{"compound": "silicon dangling bond with three carbon back bonds near the interface between SiO2 and the polar surfaces of 4H-SiC", "system": "0.8 Å into the 4H-SiC from interface 1, the Si face, (0001), of 4H-SiC against SiO2, total charge 0, reaction: Si• + HCl → Si-Cl + H", "method": "HISS + transition-state theory with a kT/h prefactor", "remark": "one path at one site in one model; the released atom ends up bonded, not free; an end point may not be fully relaxed; the reactants have a lower arrangement; not checked against measurements", "common logarithm of the forward rate coefficient in s⁻¹, with zero-point correction, at 125 °C": -4.8, "common logarithm of the forward rate coefficient in s⁻¹, with zero-point correction, at 400 °C": 2.7}
{"compound": "oxygen vacancy near the SiO2/Si(001) interface", "system": "5.9 Å into the amorphous SiO2 from interface 1, total charge 0, reaction: Si-Si + HF → Si-F + H-Si", "method": "HSE06 + transition-state theory with a kT/h prefactor", "remark": "one path at one site in one model; not checked against measurements", "common logarithm of the forward rate coefficient in s⁻¹, with zero-point correction, at 125 °C": 4.5, "common logarithm of the forward rate coefficient in s⁻¹, with zero-point correction, at 400 °C": 8.1, "log10(k_rev/s⁻¹) with zero-point energy correction at 125 °C": -19.9, "log10(k_rev/s⁻¹) with zero-point energy correction at 400 °C": -6.3}